Compound; Symmetry; Case; Functional; Remark; Result
gaseous GeMe4⁺; -; doublet, cation of: tetramethylgermane; ωB97X-D3(BJ); -; ZPVE 3.915 eV
splitting of adsorbed SiBr2Cl into adsorbed SiBrCl and one bromine adatom on the silicon-terminated (10-11) plane of hexagonal MoSi2; -; -; r2SCAN+rVV10//rev-vdW-DF2; "not checked against measurements; the surface itself rearranges"; reaction energy for separately adsorbed reactants and products -0.99 eV
amorphous Ta2O5 with 4.7 OH per nm²; -; "reaction [C4H9S]* + Ru(tmm)(CO)3 → [C4H9S]Ru(tmm)(CO)2* + CO (Ru(tmm)(CO)3 = tricarbonyl(trimethylenemethane)ruthenium) at a full inhibitor layer of butanethiol (bound by BuSH + OH* → C4H9S* + H2O; 3.1 per nm²), less one molecule per cell,, 1.27 nm² cell"; r2SCAN+rVV10; "an unconfirmed saddle; one patch of a glass that a learned potential made; the slab has a lower form"; "reacting Ru-S distance at the transition state 3.14 Å; reacting Ru-C distance at the transition state 2.74 Å"
gas-phase dissociative electron attachment e⁻ + MePO3H2 → CH3PO2OH⁻ + H; -; parent molecule: methylphosphonic acid; ωB97M-V//ωB97X-D3(BJ); not checked against measurements; thermodynamic threshold energy at 0 K 0.89 eV
gaseous ScCl2(OH2); -; name: aquadichloroscandium; ωB97M-V//ωB97X-D3(BJ); not checked against measurements; IE_ad 6.36 eV
O at the asymmetric 52.2° grain boundary (3 -4 0)/(2 -11 10) (Σ75) in bcc Mo; -; lowest arrangement found, 2.69 solute atoms per nm²; r2SCAN + Landauer transport; "this method missed its lab check on pure metals' clean boundaries; the solute changed the boundary's structure"; "additional specific resistance due to the solute 0.106 fΩ m²; ASR (area-specific resistance) 1.05 fΩ m²; average reflection probability R for electrons incident from the (3 -4 0) grain 55.7 %; average reflection probability R for electrons incident from the (2 -11 10) grain 55.0 %; Landauer–Büttiker conductance per unit area 0.5263 ×10¹⁵ S/m²"
gas-phase dissociative electron attachment e⁻ + c-Si5H10 → H9Si5⁻ (SMILES [SiH]1[SiH2][SiH2][SiH2][SiH2]1) + H; -; parent molecule: cyclopentasilane; PBE0-D3(BJ)//ωB97X-D3(BJ); not checked against measurements; thermodynamic threshold energy at 0 K 1.13 eV
O-deficient, Al-doped monoclinic ZrO2 (P21/c), 6.25% of cation sites holding Al and 1.56% of O sites empty for charge neutrality; -; Zr30Al2O63 SQS supercell, one configuration, matched to the polar phase's (001) plane at +1% biaxial strain, own lowest-energy orientation; r2SCAN+rVV10; -; "volume/cation 34.52 Å^3; in-plane film stress, averaged over the two in-plane directions (tensile > 0) -3.1 GPa"
amorphous Al2O3 surface bearing 7.2 OH groups per nm²; -; "reaction O-H* + MoO2Cl2 → O-MoO2Cl* + HCl at a full inhibitor layer of hexanethiol (bound by HexSH + OH* → C6H13S* + H2O; 4.5 per nm²), 1.11 nm² periodic slab model"; r2SCAN+rVV10; "one patch of a glass that a learned potential made; the slab has a lower form"; "q_B(reacting O, TS) from Bader charge analysis -1.51 e; q_B(reacting H, TS) from Bader charge analysis 0.44 e; q_B(reacting Mo, TS) from Bader charge analysis 2.49 e; q_B(reacting Cl, TS) from Bader charge analysis -0.46 e"
bimolecular gas-phase exchange RhCl(CO)2 + AlH(CH3)2 → RhH(CO)2 + Al(CH3)2Cl; -; -; PW6B95-D3(BJ)//ωB97X-D3(BJ); not checked against measurements; enthalpy of the singlet transition state for step 2 of 2 relative to the separated reactants at 298 K -197.5 kJ/mol
non-crystalline In–Ga–Zn oxide with [In]:[Ga]:[Zn] = 5:1:3; -; "O atom (bonded to 4 In; 2.87 Å from the defect) at interstitial H (charge -1; as H on metal; nearest metals Zn at 1.6 Å, Zn at 1.7 Å, Zn at 2.9 Å, In at 2.9 Å and Ga at 3.0 Å)"; r²SCAN; "such values missed their lab check; a learned potential made the glass; usually not the lowest form at this charge; the sign means little, as η is near 1"; "¹⁷O quadrupole coupling constant (C_Q) -1.39 MHz; asymmetry η_Q of the quadrupole coupling tensor 0.91"
intermediate (INT) between the reactants RuO4 + BH3 and the addition product RuH(O)3(BH2O) in the gas phase; -; total spin 0, having both the existing and the new bonds; PBE0-D3(BJ)//ωB97X-D3(BJ) (ωB97X-V for some structures); not checked against measurements; relative enthalpy ΔH at 298 K (isolated reactants taken as zero) -50.8 kJ/mol
monoclinic (P21/c) ZrO2 with La on 3.12% of the cation sites, Al on 3.12% of the cation sites and compensating vacancies on 1.56% of the O sites; -; stress-free, one quasi-random Zr30LaAlO63 cell; r2SCAN+rVV10; -; "average Bader charge per La atom 2.13 e; average Bader charge per Zr atom 2.68 e; average Bader charge per Al atom 2.60 e; average Bader charge per O atom -1.35 e"
Al substituting for Cu at the coincidence interface of Al-terminated θ-CuAl2(001) with Ti(0001); -; 1 antisite per 1.08 nm², 3:15 surface-cell coincidence, twist 15°, Ti strain 0.1% and -3.6%; RPBE; "the same calculation in r2SCAN missed its lab check; an idealized interface, with no sites tried inside the Ti; the partner has distorted; the interface was relaxed in a higher electronic state; the conductor would break within itself first"; Rice–Wang cohesion change ΔW_sep per antisite atom on the CuAl2 fracture surface (negative means embrittling, positive means strengthening) 0.46 eV
aqueous [Al(C6H4O2)(H2O)4]⁺; -; "octahedral, singlet, ligand bound by 2 phenolic O; ligand, in any protonation state: catecholate"; B3LYP-D4/C-PCM with no outer waters; -; maximum harmonic vibrational wavenumber 3810 cm^-1
4H-silicon carbide; P6_3mc, hexagonal; Cu_{Si} center, 4H polytype, charge 0, spin 3/2, on the hexagonal site of Si, about C3v symmetry, nucleus: Si with 4 C at 1.86 to 1.89 Å, 3.09 Å from the atom with the most spin, mean of 6 alike; DD-PBE0 on HSE06 geometries; -; local spin population from Voronoi analysis 0.013 electrons
NiAl (CsCl structure) Σ3 (112)[1-10] STGB containing Co substituted for Al; -; GB solute coverage = 1.24 atoms nm⁻²; PBEsol + Landauer transport; "the same calculation in r2SCAN missed its lab check on pure metals' clean boundaries; the functionals differ widely on the added resistance; what a magnetic solute adds depends strongly on the functional; may not be converged"; "spin-up RA product 0.668 fΩ m²; AR_↓ 0.998 fΩ m²"
gas-phase ligand exchange Cu(P(CH3)3)Cp + AlH3 → CuH(P(CH3)3) + AlH2Cp; -; -; PW6B95-D3(BJ)//ωB97X-D3(BJ); not checked against measurements; reaction enthalpy ΔH_r (298 K) 28.3 kJ/mol
gallium nitride; P6_3mc, hexagonal; substitutional Sc on the Ga site at the (11-20) prismatic stacking fault, displacement vector 1/2[1-101], charge state 0; HSE06 on r2SCAN geometries; not checked against measurements; ΔE_seg (site adjacent to the fault plane, nearest position, negative = segregation favored) -0.165 eV
the gas-phase ion-pair formation e⁻ + InCl2(NH2) → InCl2⁺ + NH2⁻ + e⁻; -; -; B2GP-PLYP-D3(BJ)//ωB97X-D3(BJ); not checked against measurements; thermodynamic threshold energy at 0 K 10.36 eV
diamond cubic Si; Fd-3m; C on Si's site next to interstitial F, charge +1, C1 but nearly Cs symmetry, local vibrational mode: the 3rd highest of 4, mainly a stretch of Si-F; r²SCAN; -; "vibrational frequency in the harmonic approximation 574 cm^-1; harmonic wavenumber for a supercell of 64 lattice sites with single-k-point sampling 581 cm^-1; ω_harm (¹²C → ¹³C at the defect's C) 572 cm^-1; harmonic frequency with one ²⁸Si atom 1.73 Å from the defect's F replaced by ³⁰Si 570 cm^-1"
InGaZnO4 in the amorphous phase; -; "O atom (bonded to 1 Ga and 2 Zn; 3.36 Å from the defect) at interstitial H (charge -1; as a hydroxyl; nearest metals Ga at 2.5 Å, Zn at 2.7 Å, In at 3.0 Å, In at 3.2 Å and Zn at 3.6 Å)"; r²SCAN; "such values missed their lab check; a learned potential made the glass; metals trap two of the electrons, and in HSE06 such forms are almost never as stable as charge +1; includes a lasting rearrangement of the glass"; "¹⁷O quadrupole coupling constant (C_Q) -2.95 MHz; asymmetry η_Q of the quadrupole coupling tensor 0.26"
initially bare monoclinic ZrO2(-111), after adsorbing 3.0 HBr per nm²; -; removal of one surface atom as H2O(g), 1.33 nm² cell; r2SCAN+rVV10; "not checked against measurements; a rebuilt layer, which a real surface needn't reach; an upper bound"; ΔE_removal at the most favorable site found, with any ligands drawn from the surface 1.35 eV
[RuF2(OH)3(H2O)]²⁻ in aqueous solution; -; octahedral coordination, spin doublet; B3LYP-D4/C-PCM with no outer waters; -; "O–H bond length for the most positively charged H 0.972 Å; vibrational zero-point energy 173.6 kJ/mol; ligancy of Ru 6"
bare Mo(110) versus amorphous Si3N4 with 4.3 NH2 and 4.3 NH per nm²; -; "initial uptake of bis(acetylacetonato)dioxomolybdenum after the inhibitor (dimethylamino)trimethylsilane (100 Pa; a layer with a one-molecule gap in each cell wherever it stays), precursor pressure of 10 Pa"; transition-state theory on r2SCAN+rVV10 (no better than guessing on published processes); "this method missed its lab check on sticking probabilities; first steps on ideal surfaces, not a film's selectivity; one patch of a glass that a learned potential made; the slab has a lower form; this approach missed its lab check on selectivity; uptake on Mo(110) may be too high; uptake on Si3N4 may be too low"; "log10(R_Mo(110)/R_Si3N4) for uptake at 150 °C 1.2; log10(R_Mo(110)/R_Si3N4) for uptake at 250 °C 2.2; log10(R_Mo(110)/R_Si3N4) for uptake at 350 °C 3.0"
gaseous TeCl(OiPr); -; name: chloro(isopropoxo)tellurium; ωB97M-V//ωB97X-D3(BJ); "not checked against measurements; the ion is at best metastable"; IE_ad 8.14 eV
an isolated pair of neutral Cs and Pb atoms; -; lowest electronic state found; scalar-relativistic r2SCAN; -; "highest occupied orbital eigenvalue ε_H at 1.5 Å -3.04 eV; highest occupied orbital eigenvalue ε_H at 1.6 Å -3.01 eV; highest occupied orbital eigenvalue ε_H at 1.8 Å -2.91 eV; highest occupied orbital eigenvalue ε_H at 2 Å -2.80 eV; highest occupied orbital eigenvalue ε_H at 2.2 Å -2.70 eV; highest occupied orbital eigenvalue ε_H at 2.4 Å -2.60 eV"
Cu2O; Pn-3m; Mg on Cu's site, charge +1; r²SCAN; such values missed their lab check, which had only other elements; "initial-state contribution to the Cu 2p XPS binding-energy shift from the pristine crystal, averaged over 2 atoms 2.9 Å from the defect centre 0.48 eV; initial-state ΔE_B(Cu 2p) w.r.t. perfect crystal (avg. of 2 atoms at r = 3.0 Å from defect center, lower-valued of 2 site types at this r) 0.39 eV; initial-state Cu 2p core-level binding energy shift relative to the pristine crystal, averaged over 2 atoms at 3.0 Å from the defect center (higher value of 2 inequivalent site types at that distance) 0.56 eV; initial-state contribution to the Cu 2p XPS binding-energy shift from the pristine crystal, averaged over 2 atoms 3.2 Å from the defect centre 0.32 eV; copper 2p initial-state core-level shift (CLS) in binding energy with respect to the pristine crystal, for the one atom with the lower value among 2 inequivalent types 3.4 Å from the center of the defect -0.04 eV; Cu 2p BE shift vs. defect-free bulk in the initial-state approximation (single atom 3.4 Å from the defect centre, higher-valued of 2 environments at this distance) 0.36 eV"
gaseous LuMe2; -; name: dimethyllutetium; ωB97M-V//ωB97X-D3(BJ); -; "contribution of lutetium 6s atomic orbitals to the molecular orbital holding the excess electron in the relaxed anion 56 %; contribution of lutetium 5d atomic orbitals to the molecular orbital holding the excess electron in the relaxed anion 10 %; contribution of carbon 2p atomic orbitals to the molecular orbital holding the excess electron in the relaxed anion 7 %; contribution of carbon 2s atomic orbitals to the molecular orbital holding the excess electron in the relaxed anion 5 %; contribution from outside the free atoms' occupied shells to the extra electron's orbital in the optimised anion 22 %; rms radius of the added electron's orbital at the anion equilibrium geometry 2.7 Å"
As in place of one Ti atom in the top plane of the Si/Ti-terminated C54-TiSi2(131) surface; -; axis convention a < b < c; r2SCAN+rVV10 on rescaled rev-vdW-DF2 geometries; "the same calculation in rev-vdW-DF2 missed its lab check on pure metals; metastable, as the impurity lies lower away from the site"; "substitution energy of As for Ti (As referenced to gas-phase AsH3 minus 3/2 H2, Ti to solid Ti) 0.71 eV; energy change on moving the impurity to this site from an equivalent site 4.6 Å below the surface -3.01 eV"
aqueous Si(OSiH3)(OH)2-OSiH3 + NH2O⁻ reaction (Si–O cleavage, SiO2 cluster model); -; extra explicit waters: 3, etchant: 1 M, mechanism: associative; r2SCAN-D4/SMD//B3LYP-D4; this method missed its lab check; "free energy of the pre-reaction complex with respect to the isolated reactants at 25 °C -31.9 kJ/mol; free energy of the Si–O bond-forming transition state TS1 relative to the isolated reactants at 25 °C 16.9 kJ/mol; Gibbs energy of the addition intermediate at 25 °C measured from the isolated reactants -4.3 kJ/mol; Gibbs energy at 25 °C of the second transition state, where the silicon–oxygen bond breaks, referenced to infinitely separated reactants 30.2 kJ/mol; relative free energy of the product complex (PC) at 25 °C, with the sum of the isolated reactants set to zero -20.4 kJ/mol"
α-quartz silica; -; (C_{O}–Mg_{Si}) defect complex, net charge 0, spin quantum number 1, approx. C1 local symmetry; HSE; the ground state is unsure; "total carbon spin population 1.57 electrons; total magnesium spin population 0.01 electrons; total oxygen spin population 0.31 electrons; total silicon spin population 0.11 electrons"